{"formula": "AuGeSb", "sg": "P213, cubic", "xc": "HSE06 hybrid DFT", "minimum optical phonon frequency ω_min at the Γ point (imaginary modes negative) [cm^-1]": 56.67}
{"formula": "PtSnSeS2", "sg": "C2/m", "xc": "rev-vdW-DF2", "minimum optical phonon frequency ω_min at the Γ point (imaginary modes negative) [cm^-1]": 25.59}
{"formula": "SrCa2SSe2", "sg": "Immm, orthorhombic", "case": "-1.2% (001) biaxial strain", "xc": "HSE06 hybrid DFT", "minimum optical phonon frequency ω_min at the Γ point (imaginary modes negative) [cm^-1]": 112.2}
{"formula": "CoPtGe", "sg": "F-43m, cubic", "case": "using the RhPtGe cell parameters", "xc": "r2SCAN meta-GGA", "minimum optical phonon frequency ω_min at the Γ point (imaginary modes negative) [cm^-1]": 151.2}